Computed values

| Formula | Space group | Method | Heat of formation [eV atom⁻¹] |
|---|---|---|---|
| Tl2PbSiTe4 | I-42m | r2SCAN+rVV10 | -0.30 |